Q: What does HSE06 give for a (100)-oriented surface of TaRuCu2 in No. 139 (t_film = 7.3 Å)?
A: The electron work function is 4.55 eV.

Q: What does HSE06 give for a (100)-oriented surface of YZn2Ga2 in No. 139 (t_film = 12.1 Å)?
A: The electron work function is 4.11 eV.

Task: estimate the HSE06 result for a (110)-oriented surface of RuCoCu2 in No. 123 (t_film = 5.3 Å) (remark: doubtful).
Answer: electron work function 4.30 eV

Task: estimate the r2SCAN+rVV10 result for the (0001) surface of TiZn6 in R-3m (20.7 Å film).
Answer: electron work function 4.01 eV

Q: What does PBEsol give for a (110)-oriented surface of Ti2TaNi in No. 123 (t_film = 8.4 Å)?
A: The electron work function is 4.30 eV.

Q: What does PBEsol give for a (11-20)-oriented surface of CoNi in No. 187 (t_film = 4.9 Å)?
A: The electron work function is 4.57 eV.

Task: estimate the mBEEF result for the (110) surface of MgMnAu2 in P4/mmm (4.5 Å film).
Answer: electron work function 4.14 eV

Q: What does HSE06 give for the (110) surface of ZrCu2Ga in Fm-3m (8.7 Å film)?
A: The electron work function is 4.47 eV.

Task: estimate the r²SCAN result for a (100)-oriented surface of La2Au2Ga in No. 127 (t_film = 11.8 Å).
Answer: electron work function 2.95 eV

Task: estimate the HSE06 result for a (100)-oriented surface of BaMg5Ga2 in No. 71 (t_film = 11.2 Å).
Answer: electron work function 3.26 eV

Task: estimate the PBEsol result for a (10-10)-oriented surface of Ti5Co in No. 194 (t_film = 14.1 Å).
Answer: electron work function 3.88 eV

Q: What does r²SCAN give for a (11-20)-oriented surface of SrTiSn3 in No. 194 (t_film = 3.5 Å)?
A: The electron work function is 4.36 eV.

Task: estimate the HSE06 result for a (001)-oriented surface of Ta5Nb6Pd in No. 71 (t_film = 6.9 Å).
Answer: electron work function 4.63 eV

Task: estimate the HSE06 result for a (010)-oriented surface of AuAg3 in No. 12 (t_film = 4.3 Å) (remark: doubtful).
Answer: electron work function 4.44 eV

Q: What does v2-sregTM give for a film, in (110) orientation, of MoCr (thickness ≈ 10 Å)?
A: The electron work function is 4.73 eV.

Task: estimate the HSE06 result for a (110)-oriented surface of Cu8Ge in No. 139 (t_film = 10.7 Å).
Answer: electron work function 4.38 eV